Simulation summary

HISS gives oxygen vacancy (V_O) in amorphous indium magnesium oxide with In:Mg = 5:1 (averaged over sites) (remark: a learned potential made the glass; leaves out levels buried in the valence band, so may be too shallow; some of its traps are shallow in r2SCAN, and may ionise in a larger cell) a filled Kohn-Sham defect level relative to the conduction band minimum, charge 0 of -1.06 eV.
HISS predicts that an O vacancy capturing one H in amorphous In-Ta-O (In:Ta = 5:1) (averaged over sites) (remark: a learned potential made the glass; not checked against measurements; leaves out levels buried in the valence band, so may be too shallow) has a filled Kohn-Sham defect level relative to the conduction band minimum, charge -1 of -1.73 eV.
HSE predicts that an O vacancy in amorphous In-Si-Zn oxide (In:Si:Zn = 3:1:2) (mean over 3 sites with 2 In + 2 Zn around the O site) (remark: a learned potential made the glass; probably too shallow; leaves out levels buried in the valence band; some of its traps are shallow in r2SCAN, and may ionise in a larger cell) has a filled Kohn-Sham defect level relative to the conduction band minimum, charge 0 of -1.00 eV.